{"formula": "Sr4Ti3GeO12", "sg": "P4/m", "xc": "r2SCAN meta-GGA", "D_calc [g/cm³]": 5.39, "energy above the convex hull of competing phases [meV atom⁻¹]": 6, "cohesive energy Ec [eV per atom]": 6.17}
{"formula": "Co₂GaB₂ (cobalt gallium boride)", "sg": "Immm", "xc": "r2SCAN meta-GGA", "remark": "the magnetic order is undecided", "total magnetic moment per atom [μB per atom]": 0.00}
{"formula": "WMo₂Te₆ (tungsten molybdenum telluride)", "sg": "Cmcm", "xc": "HSE06 hybrid DFT", "calculated bandgap energy [eV]": 1.13}
{"formula": "La₂SbS₅", "sg": "Aea2", "xc": "r2SCAN meta-GGA", "total magnetic moment per atom [μB per atom]": 0.00}
{"formula": "SnTe", "sg": "Ama2", "xc": "r2SCAN+rVV10", "total magnetic moment per atom [μB per atom]": 0.00}
{"formula": "Er6PtCl10", "sg": "P-1", "xc": "HSE06 hybrid DFT", "remark": "4f levels left out", "calculated minimum direct energy gap [eV]": 1.36, "calculated energy gap including spin-orbit interaction [eV]": 1.15}
{"formula": "Ag3VO4", "sg": "C2/c", "xc": "HSE06 hybrid DFT", "calculated minimum direct energy gap [eV]": 2.45}
{"formula": "Be₃TaN₃ (beryllium tantalum nitride)", "sg": "P6₃/mmc", "case": "(101̄2) facet", "xc": "r2SCAN meta-GGA", "γ_surf [J m⁻²]": 2.29}